Calculated properties

surface reaction BI3_ads → BI2_ads + I_ads on single-crystal Mo(111)
functional: r²SCAN+rVV10//rev-vdW-DF2
remark: the same calculation in rev-vdW-DF2 missed its lab check; no saddle was found on the path; a reactant or product has no intact minimum; further bonds break past the saddle; the top lies below the separated reactants or products
activation energy along the proposed path, from the adsorbed reactant: -0.02 eV
energy of the highest point on the proposed path relative to the gas-phase reactant: -2.92 eV